[r²SCAN] ordered CsSnBr1.5ClI0.5 [Amm2, orthorhombic] (remark: doubtful: the cell and its end members may not have kept one structure): mixing energy relative to Cs2Sn2Cl5I and Cs2Sn2Br5I in the Amm2 structure = 3.702 meV atom⁻¹
[r²SCAN] Cs2Sn2Br2Cl3I [Amm2] (remark: doubtful: the cell and its end members may not have kept one structure): mixing energy relative to Cs2Sn2Cl5I and Cs2Sn2Br5I in the Amm2 structure = -3.755 meV atom⁻¹